Simulation summary

r2SCAN+rVV10 predicts that ordered GeTe0.25Se0.75 (R-3m) has a G-modulus of 21 GPa and an elastic modulus (E) of 51 GPa. r²SCAN predicts that KSc2Hf3B8O2 (P-3m1) has a G-modulus of 120 GPa and an elastic modulus (E) of 296 GPa. r²SCAN predicts that MgTi4S8 (F-43m) has a G-modulus of 27 GPa and an elastic modulus (E) of 71 GPa. r²SCAN gives ZnGeN2 (P-4m2) a G-modulus of 104 GPa and an elastic modulus (E) of 264 GPa.